Calculated properties

Compound, Symmetry, System, Method, Remark, Result
NbSe4 (niobium selenide), "C2/c, #15", "substitutional zirconium on the niobium site (ZrNb), 1 in 6", DFT (r2SCAN), -, cell parameter a 8.416 Å; lattice parameter b 8.416 Å; unit cell dimension c 6.529 Å; mean distance between the dopant and its 8 nearest neighbours 2.754 Å; change in average atomic volume 1.075 %
Ti4Ru2NiPtBi4, I-4, -, HSE12, doubtful: it includes the strain energy of another functional's geometry, ΔH_mix relative to Ti2RuNiBi2 (I-42d) and Ti2RuPtBi2 (I-42d) 0.063 meV per atom
SrMg5In2, Immm, -, r2SCAN+D3(BJ), -, DOS within ~0.4 eV of E_F 0.355 states/eV per atom
CrB-type nickel monoboride, -, "substitutional sulfur on the boron site (SB), 1 in 12", DFT-PBEsol, -, DOS within ~0.4 eV of E_F 0.403 states/eV per atom
Ca2Zn7Al, P-4m2, "La substituting for Ca, 1 in 8", hybrid DFT (HSE06), -, substitution energy -0.94 eV
intermetallic Y4Ru3In, "P4/mmm, #123", "substitutional gallium on the indium site (GaIn), 1 in 4", rMS-RPBEl, doubtful: it includes the strain energy of another functional's geometry, substitution energy -0.32 eV
(100) intermetallic WRhNi6 surface, "I4/mmm, #139", 5.5 Å film, DFT-PBEsol, -, surface formation energy 2.82 J/m²
Nb3S4 (niobium sulfide), "P63/m, #176", "substitutional titanium on the niobium site (TiNb), 1 in 12", optB88-vdW, doubtful: it includes the strain energy of another functional's geometry, substitution energy -0.69 eV
Ag8As, I4/mmm, "Zn substituting for Ag (next to 11 Ag and 1 As), 1 in 24", hybrid DFT (HSE06), -, DOS within ~0.4 eV of E_F 0.264 states/eV per atom
Ba2IrRhSb2F2, "P-4m2, #115", -, DFT (r2SCAN), -, calculated bandgap energy 0.00 eV
Sn2PtSe6 (tin platinum selenide), "P-31m, #162", "two-dimensional structure, 1 layer", optB88-vdW, -, enthalpy of formation -0.26 eV atom⁻¹
TlCr5Se8, P-1, "Ni substituting for Cr (site 1 of 3), 1 in 10", PBEsol+DMFT, -, largest local d moment surviving at long times in the paramagnet 3.223 Bohr magnetons; largest instantaneous d-electron local moment 3.438 Bohr magnetons
TlTaF6 (thallium tantalum fluoride), "R-3m, #166", "(11-20) face, 3.9 Å film", hybrid DFT (HSE06), -, EA 2.91 eV
FeCo8, I4/mmm, "(100) surface, 14.8 Å film", hybrid DFT (HSE06), doubtful: it includes the strain energy of another functional's geometry, surface formation energy 2.45 J/m²
intermetallic Nb6Mn5Ru, "Immm, #71", -, PET-OMat-S (machine-learned potential), -, enthalpy of formation -0.15 eV atom⁻¹
In2Al6AsSb7, "P3m1, #156", "neutral antimony on the indium site (SbIn) (next to 3 As and 1 Sb), 48-atom cell", DFT (r2SCAN), -, average outward relaxation of the first-neighbor shell around the defect 0.133 Å; largest displacement magnitude among host-lattice atoms 0.156 Å
Cd4HgS4Se, Imm2, "(010) surface, 8.3 Å film", PBEsol+D3(BJ), doubtful: it includes the strain energy of another functional's geometry, surface formation energy 0.63 J/m²
(11-20) PbSnSSe surface, "R3m, #160", 4.2 Å film, DFT (LDA), "doubtful: the cells may differ in a second way, such as a distortion that only some of them made, so their differences needn't come from the stated change", EA 3.49 eV
BeTlSbCl6, "P3, #143", "two-dimensional structure, 2 layers", r2SCAN+rVV10, doubtful, EA 1.67 eV
NbPd, P4/mmm, -, PET-MAD-S 1.6 (machine-learned potential), -, shear modulus (VRH average) 81.73 GPa; Hill Young's modulus E_H 214.2 GPa; C11 313.1 GPa; C12 89.25 GPa; C13 142.2 GPa; C33 327.9 GPa
Ca3CuIn3Si2 (calcium copper indium silicide), "P-62m, #189", -, hybrid DFT (HSE06), -, DOS within ~0.2 eV of E_F 0.198 states/eV per atom
Hf2NiZnN (hafnium nickel zinc nitride), "P4/nmm, #129", "(100) face, 11.9 Å film", hybrid DFT (HSE06), -, DOS within ~0.2 eV of E_F 0.357 states/eV per atom
CoSO4, Pnma, "neutral S vacancy, 48-atom cell", hybrid DFT (HSE06), not the ground state; doubtful, calculated largest E_g near the Fermi energy 1.245 eV; calculated HOMO-LUMO gap 1.245 eV; total spin moment m_s of the cell 24 Bohr magnetons; maximum local spin moment 2.769 Bohr magnetons
PuGe3 (plutonium germanide), "Pm-3m, #221", -, hybrid DFT (HSE06), not the ground state, calculated bandgap energy 0.00 eV